Computed values

Task: estimate the r²SCAN + SOC result for CuAuGa2Se4 [I-4].
Answer: valence spin splitting 2 meV, valence spin splitting coefficient α 0.19 eV Å, conduction spin splitting 5 meV and conduction spin splitting coefficient α 0.71 eV Å

Task: estimate the DFT-r2SCAN result for Sr3Ca4 [Immm, No. 71].
Answer: energy of formation 0.02 eV/atom

Q: What does DFT-r2SCAN give for TiV2Pt9 [P4/mmm]?
A: The bulk modulus is 252 GPa.

Q: What does DFT-r2SCAN give for perovskite-type RbNbO3 [Amm2, No. 38]?
A: The electron density of states mass is 0.73 m_e, the effective density of conduction states at 300 K is 1.6e+19 per cm³, the distance to the next conduction band is 0.35 eV, the hole mass is 2.1 m_e, the hole density of states mass is 4.1 m_e and the effective density of valence states at 300 K is 2.1e+20 per cm³.

Q: What does DFT-r2SCAN give for YHfPd4Al2 [P-6m2, No. 187] (remark: metallic, and in good metals electrons carry most of the heat)?
A: The electronic thermal conductivity by Wiedemann Franz at 300 K is 35 W/(m K), the bulk over shear modulus is 2.99, the longitudinal sound speed is 4.70 km/s, the transverse sound speed is 2.26 km/s, the mean sound speed is 2.54 km/s, the Debye temperature is 290 K and the minimum lattice thermal conductivity is 0.75 W/(m K).

Q: What does DFT-r2SCAN give for Sr3PtGa10O20 [C2/m]?
A: The electrons per atom (filled shells, Pt 5d) is 7.6, the band centre from the valence band top (filled shells, Pt 5d) is -3.32 eV, the electrons per atom (filled shells, Ga 4s) is 0.5, the band centre from the valence band top (filled shells, Ga 4s) is -6.30 eV, the electrons per atom (filled shells, Ga 4p) is 0.8 and the band centre from the valence band top (filled shells, Ga 4p) is -4.06 eV.

Q: What does DFT-HSE06 give for K2CuP2O7 [Pnma, No. 62]?
A: The calculated band gap is 4.29 eV.

Task: estimate the r²SCAN+U result for MnCr2MoO8 [Cmmm].
Answer: reflectance (450 nm) 21 %, reflectance (550 nm) 27 %, reflectance (633 nm) 29 % and reflectance (650 nm) 28 %